| formula | symmetry | system | functional | calculated band gap Eg [eV] | expt. |
|---|---|---|---|---|---|
| tetragonal BiBrO | - | nanosheet, 3L | HSE06+D3 | 3.25 | bulk BiBrO (PbFCl type, P4/nmm): band gap = 2.64 eV |
| Y3PdZn3Ge2 | P-62m | (10-10) surface, 11.8 Å film | HSE06 | 0.00 | - |
| (100)-oriented Mo5Nb2Ta surface | I4/mmm, no. 139 | film thickness 9.0 Å | r2SCAN | 0.00 | - |
| (010)-oriented BaCrCuTe3 surface | P2_1/m, no. 11 | film thickness 8.4 Å | r²SCAN+rVV10 | 0.00 | - |
| (10-10)-oriented C14 Ir2Mg surface | - | film thickness 13.4 Å | HSE06 | 0.00 | - |
| (10-11)-oriented CrV4 surface | R-3m, no. 166 | film thickness 10.3 Å | LDA | 0.00 | - |
| CsPbI2Cl | Pmn21 | - | r²SCAN0 | 4.40 | - |
| (001)-oriented GeHfPt surface | Pnma, no. 62 | film thickness 11.5 Å | r²SCAN+rVV10 | 0.00 | - |
| (110)-oriented Heusler GaPd2Sc surface | - | film thickness 6.7 Å | HSE06 | 0.00 | - |
| (11-20)-oriented BCLi surface | P6_3/mmc, no. 194 | film thickness 4.1 Å | HSE06@PBE | 0.91 | - |
| BaPtGa3 | - | (100) film, about 11 Å thick, with Ge for the outermost Ga | HSE06 | 0.00 | - |
| GaS2 | P-1, no. 2 | - | vdW-DF-cx | 0.96 | - |